DFT results

| Formula | Symmetry | Method | Result |
|---|---|---|---|
| Ba2ScSbO6 | Fm-3m, No. 225 | r2SCAN | shear modulus (Hill average) 101.3 GPa; Young's modulus (Hill average) 249.5 GPa; elastic constant C11 285.1 GPa; elastic constant C12 90.30 GPa; elastic constant C44 103.9 GPa |
| Nb2WMo | C2/m, No. 12 | PET-MAD-S 1.6 (machine-learned potential) | shear modulus (Hill average) 63.55 GPa; Young's modulus (Hill average) 168.6 GPa; Poisson's ratio (Hill average) 0.327; longitudinal speed of sound in a polycrystal 4.639 km/s; transverse speed of sound in a polycrystal 2.354 km/s; elastic Debye temperature 306.4 K |
| Rh3PtGa2 | P2/m | MACE-MPA-0 (machine-learned potential) | shear modulus (Hill average) 72.74 GPa; Young's modulus (Hill average) 195.3 GPa; Poisson's ratio (Hill average) 0.342; longitudinal speed of sound in a polycrystal 4.945 km/s; transverse speed of sound in a polycrystal 2.421 km/s; elastic Debye temperature 333.2 K |
| NiAgIn4 | P4/mmm, No. 123 | SevenNet-0 (machine-learned potential) | shear modulus (Hill average) 13.90 GPa; Young's modulus (Hill average) 38.70 GPa; elastic constant C11 78.51 GPa; elastic constant C12 50.62 GPa; elastic constant C13 50.20 GPa; elastic constant C33 77.70 GPa |
| MgIrZn2 | I-4m2 | PET-OMat-S (machine-learned potential) | shear modulus (Hill average) 45.13 GPa; Young's modulus (Hill average) 120.4 GPa; elastic constant C11 147.6 GPa; elastic constant C12 111.3 GPa; elastic constant C13 102.1 GPa; elastic constant C33 159.1 GPa |
| Ag2AlBSe4 | I-4, No. 82 | r2SCAN | shear modulus (Hill average) 17.84 GPa; Young's modulus (Hill average) 49.27 GPa; elastic constant C11 94.65 GPa; elastic constant C12 57.84 GPa; elastic constant C13 59.21 GPa |
| ZnHg3S2Te2 | R3m | PET-MAD-S 1.6 (machine-learned potential) | shear modulus (Hill average) 15.35 GPa; Young's modulus (Hill average) 41.51 GPa; elastic constant C11 72.36 GPa; elastic constant C12 34.53 GPa; elastic constant C13 31.15 GPa; elastic constant C33 82.19 GPa |
| Lu2PtAg | P4/mmm, No. 123 | PET-OMat-S (machine-learned potential) | shear modulus (Hill average) 35.62 GPa; Young's modulus (Hill average) 94.06 GPa; elastic constant C11 127.6 GPa; elastic constant C12 73.24 GPa; elastic constant C13 63.56 GPa; elastic constant C33 130.1 GPa |
| In5P3AsSb | R3m | PET-MAD-S 1.6 (machine-learned potential) | shear modulus (Hill average) 26.02 GPa; Young's modulus (Hill average) 67.89 GPa; elastic constant C11 96.64 GPa; elastic constant C12 39.99 GPa; elastic constant C13 34.83 GPa; elastic constant C33 108.2 GPa |
| MgSb2F12 | P-1 | rVV10 | shear modulus (Hill average) 17.37 GPa; Young's modulus (Hill average) 41.74 GPa; highest zone-centre vibration of the computed cell 653.5 cm⁻¹; Poisson's ratio (Hill average) 0.201 |
| MgAl2Se4 | I-42m | LDA | shear modulus (Hill average) 19.23 GPa; Young's modulus (Hill average) 50.10 GPa; elastic constant C11 64.41 GPa; elastic constant C12 49.87 GPa; elastic constant C13 27.90 GPa |
| GeHfO3 | P21/m, No. 11 | PBEsol | shear modulus (Hill average) 50.37 GPa; Young's modulus (Hill average) 128.3 GPa; Poisson's ratio (Hill average) 0.274; longitudinal speed of sound in a polycrystal 4.663 km/s; transverse speed of sound in a polycrystal 2.604 km/s |
| Ag2La3In | P4/mmm, No. 123 | PBEsol | shear modulus (Hill average) 13.74 GPa; Young's modulus (Hill average) 38.11 GPa; elastic constant C11 63.13 GPa; elastic constant C12 49.85 GPa; elastic constant C13 53.99 GPa; elastic constant C33 62.00 GPa |
| SrCoCu2O4 | P4/mmm, No. 123 | SevenNet-l3i5 (machine-learned potential) | shear modulus (Hill average) 39.04 GPa; Young's modulus (Hill average) 101.7 GPa; elastic constant C11 277.1 GPa; elastic constant C12 128.5 GPa; elastic constant C13 23.99 GPa; elastic constant C33 72.96 GPa |
| ScPd5P | P4/mmm, No. 123 | SevenNet-l3i5 (machine-learned potential) | shear modulus (Hill average) 50.08 GPa; Young's modulus (Hill average) 134.9 GPa; elastic constant C11 201.7 GPa; elastic constant C12 124.5 GPa; elastic constant C13 111.9 GPa; elastic constant C33 226.1 GPa |
| Ag2Cu2Al7In | Fmm2 | PET-OMat-S (machine-learned potential) | shear modulus (Hill average) 30.70 GPa; Young's modulus (Hill average) 81.53 GPa; highest zone-centre vibration of the computed cell 296.4 cm⁻¹; energy of mixing from AgCuIn4 and AgCuAl4 in the P4/mmm structure 25.53 meV/atom; Poisson's ratio (Hill average) 0.328; longitudinal speed of sound in a polycrystal 4.925 km/s |